First-principles data

Task: estimate the linear response in r²SCAN result for Sc3Cu4Si4 (space group Immm).
Answer: total EPC strength 0.14

Q: What does linear response in r²SCAN give for Ti2ZnC MAX phase?
A: The total EPC strength is 0.43.

Q: What does linear response in r²SCAN give for SrGa5 (space group P6/mmm)?
A: The total EPC strength is 1.33.

Q: What does linear response in PBEsol give for BiSc2O2 (space group I4/mmm)?
A: The total EPC strength is 0.54.

Task: estimate the linear response in r²SCAN result for Ga3Se4 (space group Fd-3m).
Answer: total EPC strength 0.58

Task: estimate the linear response in r²SCAN result for Sc2ZrN3 (space group P-3m1) (spin-orbit: if heavy).
Answer: total EPC strength 0.39

Q: What does linear response in r²SCAN give for HfCu4Ag (space group F-43m)?
A: The total EPC strength is 0.42.

Q: What does linear response in r²SCAN give for La2Zn15Al2 (space group R-3m)?
A: The total EPC strength is 0.26.

Task: estimate the linear response in PBEsol result for ScNbGaC (space group P-6m2).
Answer: total EPC strength 0.30

Q: What does linear response in r²SCAN give for Tm4BS3 (space group Cmmm)?
A: The total EPC strength is 0.24.

Task: estimate the linear response in r²SCAN result for LaAg10Al2 (space group Fmmm).
Answer: total EPC strength 0.36

Q: What does linear response in r²SCAN give for Li3La2Ni2 (space group Cmmm)?
A: The total EPC strength is 0.65.

Q: What does linear response in r²SCAN give for Dy2BC (space group Cmcm) (spin-orbit: if heavy)?
A: The total EPC strength is 1.09.

Task: estimate the linear response in r²SCAN result for La2Ni5B4 (space group C2/m).
Answer: total EPC strength 0.38

Task: estimate the linear response in r²SCAN result for TiGeSi (space group Cmcm).
Answer: total EPC strength 0.18

Q: What does linear response in r²SCAN give for ScPt2Si (space group Cmcm)?
A: The total EPC strength is 0.35.

Task: estimate the linear response in r²SCAN result for ScTiGe4 (space group Amm2).
Answer: total EPC strength 0.32

Task: estimate the linear response in r²SCAN result for Zr2Mo2C3 (space group C2/m).
Answer: total EPC strength 0.50

Q: What does linear response in r²SCAN give for DyMoC2 (space group Pnma)?
A: The total EPC strength is 0.52.

Task: estimate the linear response in PBEsol result for YCu2 (space group Imma).
Answer: total EPC strength 0.38

Q: What does linear response in r²SCAN give for Y2CuSe (space group Cmcm)?
A: The total EPC strength is 0.35.

Task: estimate the linear response in r²SCAN result for CaRu2Ge2 (space group I4/mmm).
Answer: total EPC strength 0.20

Task: estimate the linear response in r²SCAN result for Y3As2Te (space group P-3m1).
Answer: total EPC strength 0.16

Task: estimate the linear response in r²SCAN result for Ti4CN (space group P2_1/c).
Answer: total EPC strength 0.35